First-principles data

Formula & Symmetry & Theory & ΔEf [eV per atom] & observed \\
\hline
K1 N16 Sr7 Ti5 V3 & P4mm, tetragonal & r²SCAN & -1.4 & - \\
MgTe & P42/mmc & r2SCAN+rVV10 & -0.8 & MgTe (wurtzite (B4), P63mc): formation enthalpy = -208 kJ/mol, or -1.08 eV/atom (298 K) \\
Sb3Te5 & P-3m1 & r2SCAN+rVV10 & -0.1 & - \\
Bi2 O6 Ru1 & P-1, triclinic & r²SCAN & -1.2 & - \\
As2 Co1 Nb1 & P63/mmc, hexagonal & r2SCAN+rVV10 & -0.5 & - \\
Si1 Ti2 Zn3 & C2/m, monoclinic & r²SCAN & -0.3 & - \\
Cl3 Cu1 Sn1 & R3c, rhombohedral & r²SCAN & -0.9 & - \\
Al1 Sn1 Te1 & R-3m, rhombohedral & r²SCAN & -0.3 & - \\
O5 Pt1 Y2 & P21/c, monoclinic & r²SCAN & -2.7 & - \\
Zn3(PO4)2 & Aea2 & r²SCAN & -2.1 & Zn3(PO4)2 (phase not stated): formation enthalpy = -2899.5 kJ/mol (298 K) \\
Ce1 O6 Pa1 Y1 & Cmmm, orthorhombic & r²SCAN & -3.9 & - \\
Mo1 N4 Ti1 Zn2 & R-3m, rhombohedral & r²SCAN & -0.7 & - \\
Sc2Rh & I4/mmm & r²SCAN & -0.7 & - \\
Zn2Sc2S5 & Cm & r2SCAN+rVV10 & -1.6 & - \\
O6 Ru1 V1 Y1 & Pc, monoclinic & r²SCAN & -2.5 & - \\
Ni1 Se5 Zr1 & Pmn21, orthorhombic & r2SCAN+rVV10 & -0.8 & - \\
Mn4 Nb3 Sb4 Zr1 & P-43m, cubic & PBEsol & -0.1 & - \\
LaPd6Si3 & P21/m & r²SCAN & -0.8 & - \\
Ge2 P4 Si1 & C2/m, monoclinic & r2SCAN+rVV10 & -0.1 & - \\
Ga2 Sn3 Sr1 & P6522, hexagonal & r²SCAN & -0.3 & - \\
Pd8 Sb1 & I4/mmm, tetragonal & r²SCAN & -0.2 & - \\
YCoGe & P4/nmm & r²SCAN & -0.7 & - \\
Bi2 S5 Si1 & P21/c, monoclinic & r2SCAN+rVV10 & -0.5 & - \\
Fe8Rh3Pd & P4/mmm & r²SCAN & -0.2 & - \\